{"formula": "methyl-terminated amorphous SiO2 with residual OH (2.8 Si-CH3 and 1.4 OH per nm²), a model of SiOCH", "case": "reaction O-H* + MoCl5 → O-MoCl4* + HCl at a full inhibitor layer of acetic acid (bound by AcOH + OH* → C2H3O2* + H2O; 0.7 per nm²), in-plane cell area 1.45 nm², pressure of the gas 10 Pa", "xc": "transition-state theory on HSE06-D3(BJ)//r²SCAN+rVV10", "remark": "not checked against measurements; one patch of a glass that a learned potential made; the slab may have a lower form; with estimated vibrations", "log₁₀ of the net reaction rate per surface site (s⁻¹) at 250 °C, side reactions ignored": -16.2, "log₁₀ of the net reaction rate per surface site (s⁻¹) at 400 °C, side reactions ignored": -12.8, "log₁₀ of the net reaction rate per surface site (s⁻¹) at 550 °C, side reactions ignored": -10.6}